{"formula": "Rb3CuO3", "sg": "P2_1/c, monoclinic", "xc": "r2SCAN+U", "density [g/cm³]": 4.55, "energy above competing phases [meV/atom]": 18}
{"formula": "PdSbAs", "sg": "P213", "xc": "r2SCAN with the coupling to phonons", "Sommerfeld coefficient γ in r2SCAN [mJ/(mol K²)]": 2.31}